First-principles data

With DFT (r2SCAN), we obtain for Ta7Fe4Si2C7 (I4mm, no. 107) a volume of 11.3 Å³ per atom. With r2SCAN+rVV10, we obtain for Rb3LiBe4As4 (Cm, no. 8) a formation energy of -0.51 eV per atom. Calculations on Mn2BeB2 (Cmmm, no. 65) with DFT (r2SCAN) yield a largest atomic moment of 2.07 μB, a magnetisation of 0.00 T, a size of the spin polarisation at Fermi level of 0.0 % and a lead of parallel spins over the best other order of -77 meV per magnetic atom. Calculations on KZn2PS (I4mm, no. 107) with DFT (r2SCAN) yield a formation energy of -0.77 eV per atom. Calculations on BiSiS3 (Pc) with r2SCAN+rVV10 yield a magnetic moment of 0.00 μB per atom. With DFT-PBE, we obtain for V6Pd (R-3, no. 148) a volume of 14.0 Å³ per atom. With DFT (r2SCAN), we obtain for Sr2(SO4)F2 (C2, no. 5) a volume of 14.8 Å³ per atom. Calculations on KN2(NH2) (Cmme, no. 67) with DFT (r2SCAN) yield a volume of 17.9 Å³ per atom. With DFT (r2SCAN), we obtain for Eu2ZrNb2O10 (C2/c, no. 15) a volume of 12.5 Å³ per atom. Calculations on NaCu3Te2 (R-3m) with DFT (r2SCAN) yield a formation energy of -0.29 eV per atom. Calculations on HgZnTe2 (I-42d, no. 122) with hybrid DFT (HSE06) yield a theoretical least direct gap of 0.98 eV. With r2SCAN+U, we obtain for HeNiF3 (Fm-3m, no. 225) a largest atomic moment of 1.56 μB, a magnetisation of 0.22 T and a lead of parallel spins over the best other order of 27.3 meV per magnetic atom.